First-principles data

1. gas-phase reaction Se(iPr)2 → SeH(iPr) + propene: ωB97M-V//PBE0-D3(BJ) in PySCF (remark: not checked against measurements) single-step barrier height in enthalpy at 298 K 257.9 kJ mol⁻¹
2. gas-phase reaction SiH3Me + NH3 → SiH3(NH2) + CH4: ωB97M-V//PBE0-D3(BJ) (remark: not checked against measurements; the barrier from the reactants' complex may be much higher) Δ‡H (one step, 298 K, from separated reactants) 205.8 kJ mol⁻¹, one-step free-energy barrier at T = 298 K and p = 1 bar, measured from the isolated reactants 246 kJ mol⁻¹, one-step free-energy barrier at T = 500 K and p = 1 bar, measured from the isolated reactants 274 kJ mol⁻¹, one-step free-energy barrier at T = 700 K and p = 1 bar, measured from the isolated reactants 301 kJ mol⁻¹
3. gas-phase reaction SiCl(CH3)3 + SiH3NHSiH3 → Si(CH3)3(N(SiH3)2) + HCl, second reactant: a molecular model of an imide bridge; surface modeled: silicon nitride: PBE0-D3(BJ)//ωB97X-D3(BJ) (remark: not checked against measurements) enthalpy of the singlet transition state relative to the separated reactants at 298 K 114.3 kJ mol⁻¹
4. the gas-phase reaction Rh(EtCp)(chd) + NH3 → Rh(NH2)(chd) + EtCpH, chd: 1,3-cyclohexadiene: CCSD(T)//PBE0-D3(BJ) (remark: not checked against measurements; the saddle lies below the separated products; the barrier from the reactants' complex may be much higher) Δ‡H (one step, 298 K, from separated reactants) 171.0 kJ mol⁻¹
5. the gas-phase reaction Rh(acac)(cod) → Rh(CH3)(cod) + CH3C(O)CHCO, acac: acetylacetonate, cod: 1,5-cyclooctadiene: rev-vdW-DF2//PBE0-D3(BJ) (remark: the same calculation in ωB97M-V missed its lab check on main-group barriers; the saddle lies below the separated products; a bond opens before this saddle, over an unknown barrier) activation enthalpy of an individual reaction step at 298 K 146.6 kJ mol⁻¹
6. gas-phase reaction MoCp2 + Si(NH2)4 → MoH(NHSi(NH2)3)Cp2, second reactant: a molecular model of an amino group; surface modeled: silicon nitride: ωB97M-V//ωB97X-D3(BJ) (remark: not checked against measurements) enthalpy of the singlet transition state relative to the separated reactants at 298 K 64.5 kJ mol⁻¹
7. insertion reaction SiH2Cl2 + SiF2 → SiH2ClSiClF2 in the gas phase: r2SCAN-D4//ωB97X-D3(BJ) (remark: the same calculation in ωB97M-V missed its lab check on activation energies) enthalpy of the singlet transition state relative to the separated reactants at 298 K 29.9 kJ mol⁻¹
8. gas-phase reaction cyclo[C(CH2CH3)(SiH3)CHCHCHCH] → cyclo[C(CHCH3)CHCHCHCH] + SiH4: ωB97M(2)//PBE0-D3(BJ) (remark: the same calculation in ωB97M-V missed its lab check on main-group barriers) activation enthalpy of an individual reaction step at 298 K 286.6 kJ mol⁻¹
9. gas-phase reaction Al(CH3CH(CH2)CH3)2Cp → AlH(CH3CH(CH2)CH3)Cp + CH3C(CH2)CH3: ωB97M-V//PBE0-D3(BJ) (remark: this method missed its lab check on main-group barriers) activation enthalpy of an individual reaction step at 298 K 137.5 kJ mol⁻¹
10. gas-phase reaction Ta(tBu)F4 → TaHF4 + Me2C=CH2: CCSD(T)//PBE0-D3(BJ) (remark: not checked against measurements) single-step barrier height in enthalpy at 298 K 136.8 kJ mol⁻¹
11. gas-phase reaction CHF3 → CF2 + HF: PBE0-D3(BJ) (remark: the same calculation in ωB97M-V missed its lab check on main-group barriers) activation enthalpy of an individual reaction step at 298 K 297.5 kJ mol⁻¹, ΔS‡(298 K, 1 bar), single step 22 J/(mol K)
12. gas-phase reaction ZrEt4 + NH3 → ZrEt3(NH2) + C2H6: ωB97M-V//PBE0-D3(BJ) (remark: not checked against measurements; the barrier from the reactants' complex may be much higher) Δ‡H (one step, 298 K, from separated reactants) 15.8 kJ mol⁻¹, one-step free-energy barrier at T = 298 K and p = 1 bar, measured from the isolated reactants 71 kJ mol⁻¹, one-step free-energy barrier at T = 500 K and p = 1 bar, measured from the isolated reactants 106 kJ mol⁻¹, one-step free-energy barrier at T = 700 K and p = 1 bar, measured from the isolated reactants 140 kJ mol⁻¹
13. gas-phase reaction Rh(iPr-amd)(CO)2 + H2 → RhH(CO)2 + HiPr-amd, iPr-amd: N,N'-diisopropylacetamidinato: CCSD(T)//PBE0-D3(BJ) (remark: not checked against measurements; the saddle lies below the separated products; oxidative addition wasn't searched) Δ‡H (one step, 298 K, from separated reactants) 87.3 kJ mol⁻¹
14. gas-phase reaction SiH3OCH(CH2N(CH3)2)(CH3) → Hdmap + SiH2, Hdmap: 1-dimethylamino-2-propanol: rev-vdW-DF2//PBE0-D3(BJ) (remark: the same calculation in ωB97M-V missed its lab check on main-group barriers; the saddle lies below the separated products) activation enthalpy of an individual reaction step at 298 K 230.3 kJ mol⁻¹
15. gas-phase reaction TeH(SMe) → Te + MeSH: ωB97M(2)//PBE0-D3(BJ) (remark: not checked against measurements; the products need a change of spin) single-step barrier height in enthalpy at 298 K 126.6 kJ mol⁻¹
16. gas-phase reaction Al(CH3CH(CH2)CH3)2(Me-amd) → Al(CH3NC(CH2)NCH3)(CH3CH(CH2)CH3) + CH3CH(CH3)CH3, Me-amd: N,N'-dimethylacetamidinate: ωB97M-V//PBE0-D3(BJ) (remark: this method missed its lab check on main-group barriers) activation enthalpy of an individual reaction step at 298 K 247.6 kJ mol⁻¹
17. gas-phase reaction Ni(CH2CHCH2)2 → Ni + CH2CHCH2CH2CHCH2: ωB97M-V//PBE0-D3(BJ) in PySCF (remark: this method missed its lab check on main-group barriers; the saddle lies below the separated products; the products need a change of spin) activation enthalpy of an individual reaction step at 298 K 133.3 kJ mol⁻¹
18. gas-phase reaction Al(CH3CH(CH2)CH3)I2 → AlHI2 + CH3C(CH2)CH3: ωB97M-V//PBE0-D3(BJ) (remark: this method missed its lab check on main-group barriers; the saddle lies below the separated products) activation enthalpy of an individual reaction step at 298 K 109.3 kJ mol⁻¹
19. gas-phase oxidative addition Ru(chd)(CO)2 + H2O → RuH(chd)(OH)(CO)2, chd: 1,3-cyclohexadiene: PBE0-D3(BJ)//ωB97X-D3(BJ) (remark: the same calculation in ωB97M-V missed its lab check on activation energies; part of the path wasn't followed, so the barrier may be higher) enthalpy of the singlet transition state relative to the separated reactants at 298 K 103.1 kJ mol⁻¹
20. gas-phase reaction WO(OiPr)4 → WO(OH)(OiPr)3 + propene: ωB97M(2)//PBE0-D3(BJ) (remark: not checked against measurements) single-step barrier height in enthalpy at 298 K 217.6 kJ mol⁻¹
21. the gas-phase reaction NiHBr → Ni + HBr: r2SCAN-D4//PBE0-D3(BJ) (remark: not checked against measurements; the saddle lies below the separated products; the program warned about an electronic state) single-step barrier height in enthalpy at 298 K 174.1 kJ mol⁻¹
22. the gas-phase reaction SnCl3(NEtMe) → SnHCl3 + MeN=CHMe: CCSD(T)//PBE0-D3(BJ) (remark: not checked against measurements) single-step barrier height in enthalpy at 298 K 225.3 kJ mol⁻¹
23. gas-phase reaction SeHF → Se + HF: ωB97M-V//PBE0-D3(BJ) (remark: not checked against measurements; spin-contaminated; the products need a change of spin) single-step barrier height in enthalpy at 298 K 202.9 kJ mol⁻¹, single-step Gibbs free energy barrier at 298 K and 1 bar 202 kJ mol⁻¹, single-step Gibbs free energy barrier at 500 K and 1 bar 202 kJ mol⁻¹, single-step Gibbs free energy barrier at 700 K and 1 bar 202 kJ mol⁻¹
24. gas-phase reaction GeCl3(NMe2) → GeHCl3 + MeN=CH2: CCSD(T)//PBE0-D3(BJ) (remark: not checked against measurements) single-step barrier height in enthalpy at 298 K 313.3 kJ mol⁻¹